DFT results

| formula | space group | functional | ω_p [eV] | RMS Fermi velocity [×10⁵ m/s] | product of electrical resistivity ρ and carrier mean free path λ [×10⁻¹⁶ Ω m²] | smallest intraband plasma frequency [eV] | plasma frequency along the direction where it is highest [eV] | resistivity scaling figure of merit ρλ for the best axis [×10⁻¹⁶ Ω m²] |
|---|---|---|---|---|---|---|---|---|
| Ba2 Ga1 Zn1 | No. 160 | r2SCAN+rVV10 | 1.22 | 1.95 | 77.5 | 0.67 | 1.41 | 59.8 |